Na3As-type Na₃Sb ((0001) biaxial strain, ε = +1.5%) was studied in r²SCAN, where its lowest q = 0 optical phonon frequency ν_opt (minus sign if imaginary) equals 46.33 cm-1.